Computed values

When hexagonal VWSi2 (P-6m2, No. 187) is calculated with PET-OMAD-S (machine-learned potential), the single-crystal elastic constant C44 is 198.8 GPa and the νH is 0.347.
When rhombohedral ZnCd6S7 (R3m, No. 160) is calculated with Stillinger-Weber (force field), the single-crystal elastic constant C44 is 37.47 GPa, the νH is 0.243, the polycrystalline longitudinal elastic wave velocity vl is 5.048 km s⁻¹, the polycrystalline shear wave velocity is 2.942 km s⁻¹ and the Debye temperature from elastic constants is 336.7 K.
When rhombohedral PbLiNO (R3m, No. 160) is calculated with PET-OMat-S (machine-learned potential), the single-crystal elastic constant C44 is 22.23 GPa, the νH is 0.279, the polycrystalline longitudinal elastic wave velocity vl is 4.021 km s⁻¹, the polycrystalline shear wave velocity is 2.226 km s⁻¹ and the Debye temperature from elastic constants is 298.7 K.
We ran MACE-MPA-0 (machine-learned potential) on TaRhNi2 (I4/mmm) and found that its single-crystal elastic constant C44 is 145.8 GPa, its νH is 0.307, its polycrystalline longitudinal elastic wave velocity vl is 5.624 km s⁻¹, its polycrystalline shear wave velocity is 2.969 km s⁻¹ and its Debye temperature from elastic constants is 416.1 K.
We ran PET-OMAD-S (machine-learned potential) on trigonal Cd2Pd2MgBa (P-3m1, No. 164) and found that its single-crystal elastic constant C44 is 11.92 GPa and its νH is 0.430.
We ran HSE06 on cubic Gd3MgO (Pm-3m, No. 221) (remark: not the ground state) and found that its single-crystal elastic constant C44 is 44.97 GPa, its maximum local spin moment is 7.122 μB, its νH is 0.255, its polycrystalline longitudinal elastic wave velocity vl is 4.015 km s⁻¹, its polycrystalline shear wave velocity is 2.303 km s⁻¹ and its Debye temperature from elastic constants is 265.6 K.
We ran MACE-MPA-0 (machine-learned potential) on tetragonal Cu3AsS4 (I-42m, No. 121) and found that its single-crystal elastic constant C44 is 34.37 GPa, its νH is 0.326, its polycrystalline longitudinal elastic wave velocity vl is 4.631 km s⁻¹, its polycrystalline shear wave velocity is 2.355 km s⁻¹ and its Debye temperature from elastic constants is 296.8 K. As measured, Cu3AsS4 (phase not stated) has a longitudinal speed of sound of 5.5 km/s (298 K, ultrasound) and a transverse speed of sound of 3.3 km/s (298 K, ultrasound).
We ran MACE-MPA-0 (machine-learned potential) on In3Al2N2As3 (R3m) and found that its single-crystal elastic constant C44 is 24.79 GPa, its νH is 0.338, its Vickers hardness (empirical model) is 4.159 GPa, its polycrystalline longitudinal elastic wave velocity vl is 4.706 km s⁻¹, its polycrystalline shear wave velocity is 2.329 km s⁻¹ and its Debye temperature from elastic constants is 280.8 K.
When Sc3PdNi2 (P4/mmm) is calculated with MACE-MPA-0 (machine-learned potential), the single-crystal elastic constant C44 is 40.88 GPa, the νH is 0.325, the polycrystalline longitudinal elastic wave velocity vl is 5.247 km s⁻¹, the polycrystalline shear wave velocity is 2.674 km s⁻¹ and the Debye temperature from elastic constants is 349.2 K.
We ran SevenNet-l3i5 (machine-learned potential) on tetragonal Cu2LaGeSi (I4mm, No. 107) and found that its single-crystal elastic constant C44 is 49.31 GPa, its νH is 0.314, its polycrystalline longitudinal elastic wave velocity vl is 4.700 km s⁻¹, its polycrystalline shear wave velocity is 2.449 km s⁻¹ and its Debye temperature from elastic constants is 312.9 K.
When trigonal Ga4In2PSb5 (P3m1, No. 156) is calculated with SevenNet-l3i5+D3(BJ) (machine-learned potential), the single-crystal elastic constant C44 is 14.40 GPa, the νH is 0.321, the Vickers hardness (empirical model) is 2.607 GPa, the polycrystalline longitudinal elastic wave velocity vl is 3.447 km s⁻¹, the polycrystalline shear wave velocity is 1.770 km s⁻¹ and the Debye temperature from elastic constants is 192.5 K.
We ran EAM (force field) on Ti4Ni3 (P6/mmm) and found that its single-crystal elastic constant C44 is 24.87 GPa, its νH is 0.332, its polycrystalline longitudinal elastic wave velocity vl is 5.651 km s⁻¹, its polycrystalline shear wave velocity is 2.832 km s⁻¹ and its Debye temperature from elastic constants is 387.5 K.